Simulation summary

## Cu5Sn4Sb2 in #164
DFT-r2SCAN results
net magnetic moment μ: 0.0 μ_B/atom